Simulation summary

SrScFe4Ge4 [C2/m]; SCAN (remark: doubtful: it includes the strain energy of another functional's geometry); formation enthalpy: -0.31 eV per atom
BaPdPb3 [I4mm]; PET-OMat-S (machine-learned potential); G_H: 15.19 GPa; E_VRH: 40.76 GPa; C11: 63.33 GPa; C12: 35.46 GPa; C13: 31.37 GPa; C33: 64.07 GPa
Al4NP2As [Pmm2]; r2SCAN meta-GGA; volume: 17.9 Å³/atom
Pd6Co [C2/m], on the lattice of Pd6Pt; r2SCAN meta-GGA; mean nearest-neighbor separation: 2.721 Å; mean bond length between the Co site and its 12 nearest neighbours: 2.745 Å